Computed values

compound; case; method; remark; result
gas-phase reaction Hf(SH)4 → Hf(SH)3 + SH; -; CCSD(T)//PBE0-D3(BJ); not checked against measurements; bond dissociation enthalpy (BDE) at 298 K 396.9 kJ mol⁻¹
the gas-phase reaction GaH3 → GaH2 + H; -; ωB97M(2)//PBE0-D3(BJ); not checked against measurements; bond dissociation enthalpy (BDE) at 298 K 339.2 kJ mol⁻¹
the gas-phase reaction HfCl2(OiPr)2 → HfCl(OiPr)2 + Cl; -; ωB97M(2)//PBE0-D3(BJ); not checked against measurements; bond dissociation enthalpy (BDE) at 298 K 516.3 kJ mol⁻¹
the gas-phase reaction SnCl2(NH2Me) → SnCl2 + MeNH2; -; CCSD(T)//PBE0-D3(BJ); not checked against measurements; bond dissociation enthalpy (BDE) at 298 K 103.2 kJ mol⁻¹
gas-phase reaction HfMe(OMe)3 → HfMe(OMe)2 + OMe; -; r2SCAN-D4//PBE0-D3(BJ); not checked against measurements; bond dissociation enthalpy (BDE) at 298 K 486.8 kJ mol⁻¹
the gas-phase reaction W(NtBu)2F2 → W(NtBu)2F + F; -; ωB97M-V//PBE0-D3(BJ); -; "bond dissociation enthalpy (BDE) at 298 K 561.2 kJ mol⁻¹; ΔG (298 K, 1 bar) 512 kJ mol⁻¹; ΔG (500 K, 1 bar) 479 kJ mol⁻¹; ΔG (700 K, 1 bar) 445 kJ mol⁻¹"
the gas-phase reaction Hf(NEtMe)(OMe)3 → Hf(NEtMe)(OMe)2 + OMe; -; ωB97M(2)//PBE0-D3(BJ); not checked against measurements; bond dissociation enthalpy (BDE) at 298 K 486.8 kJ mol⁻¹
gas-phase reaction Hf(NEt2)(OMe)3 → Hf(OMe)3 + NEt2; -; CCSD(T)//PBE0-D3(BJ); not checked against measurements; bond dissociation enthalpy (BDE) at 298 K 378.4 kJ mol⁻¹
gas-phase reaction Ag(hfac)(CO) → Ag(hfac) + CO; hfac: hexafluoroacetylacetonato; CCSD(T)//PBE0-D3(BJ); not checked against measurements; bond dissociation enthalpy (BDE) at 298 K 95.7 kJ mol⁻¹
the gas-phase reaction SeMeEt → SeMe + Et; -; r2SCAN-D4//PBE0-D3(BJ); -; bond dissociation enthalpy (BDE) at 298 K 234.3 kJ mol⁻¹
the gas-phase reaction Si(OH)(OMe)3 → Si(OH)(OMe)2 + OMe; -; CCSD(T)//PBE0-D3(BJ); not checked against measurements; bond dissociation enthalpy (BDE) at 298 K 525.2 kJ mol⁻¹
the gas-phase reaction HfCp2Cl2 → HfCp2Cl + Cl; -; ωB97M-V//PBE0-D3(BJ); not checked against measurements; "bond dissociation enthalpy (BDE) at 298 K 452.6 kJ mol⁻¹; ΔG (298 K, 1 bar) 411 kJ mol⁻¹; ΔG (500 K, 1 bar) 383 kJ mol⁻¹; ΔG (700 K, 1 bar) 356 kJ mol⁻¹"
gas-phase reaction TiCp(NEt2)3 → TiCp(NEt2)2 + NEt2; -; PBE0-D3(BJ); not checked against measurements; "bond dissociation enthalpy (BDE) at 298 K 243.1 kJ mol⁻¹; reaction entropy at 298 K and 1 bar 234 J/(mol K)"
gas-phase reaction Si2Cl6 → Si(SiCl3)Cl2 + Cl; -; ωB97M-V//PBE0-D3(BJ); -; "bond dissociation enthalpy (BDE) at 298 K 452.7 kJ mol⁻¹; ΔG (298 K, 1 bar) 406 kJ mol⁻¹; ΔG (500 K, 1 bar) 373 kJ mol⁻¹; ΔG (700 K, 1 bar) 341 kJ mol⁻¹"
gas-phase reaction CuCl(vtms) → CuCl + SiMe3(vinyl); vtms: vinyltrimethylsilane; r2SCAN-D4//PBE0-D3(BJ); this method missed its lab check; bond dissociation enthalpy (BDE) at 298 K 213.9 kJ mol⁻¹
gas-phase reaction PH2(NEtMe) → PH2 + NEtMe; -; r2SCAN-D4//PBE0-D3(BJ); not checked against measurements; bond dissociation enthalpy (BDE) at 298 K 244.0 kJ mol⁻¹